DFT results

Q: What does MACE-MPA-0 (machine-learned potential) give for TiCoGe (space group No. 189) (+1.5% biaxial strain in (0001), no Poisson relaxation)?
A: The strain energy is 6.666 meV atom⁻¹ and the mean in-plane stress σ_∥ (positive = tensile) is 4.926 GPa.

Q: What does PET-OMat-S (machine-learned potential) give for 3C-silicon carbide (+3% equibiaxial strain in (001))?
A: The strain energy is 23.30 meV atom⁻¹ and the mean in-plane stress σ_∥ (positive = tensile) is 11.41 GPa.

Q: What does PW91 give for rock-salt AgBr (space group Fm-3m) (-0.5% biaxial strain in the (111) plane)?
A: The strain energy is 0.156 meV atom⁻¹ and the mean in-plane stress σ_∥ (positive = tensile) is -0.184 GPa.

Task: estimate the LDA result for InGa2PAs2 (space group No. 156) (uniaxial ε_[11-20] = +3%, ε_⊥ = 0).
Answer: strain energy 7.550 meV atom⁻¹ and uniaxial normal stress (compression negative) 3.399 GPa

Task: estimate the GFN1-xTB (tight binding) result for kochkarite (PbBi4Te7) (space group P-3m1) (-1.5% biaxial strain in the (0001) plane).
Answer: strain energy 2.101 meV atom⁻¹ and mean in-plane stress σ_∥ (positive = tensile) -0.751 GPa

Task: estimate the MACE-MPA-0 (machine-learned potential) result for scandium tantalate (space group No. 65) (-3.6% biaxial strain in (001), no Poisson relaxation).
Answer: strain energy 45.18 meV atom⁻¹ and mean in-plane stress σ_∥ (positive = tensile) -18.00 GPa

Q: What does PET-MAD-S 1.6 (machine-learned potential) give for a sheet of In3Al2GaSe4Te2 (+3% uniaxial strain along a shortest lattice vector, other dimensions held)?
A: The strain energy is 5.645 meV atom⁻¹ and the σ_2D (uniaxial, tensile positive) is 1.646 N/m.

Task: estimate the r2SCAN result for SrPbTi2O6 (space group P4/mmm) (-3% biaxial strain in the (001) plane).
Answer: strain energy 28.43 meV atom⁻¹ and mean in-plane stress σ_∥ (positive = tensile) -13.02 GPa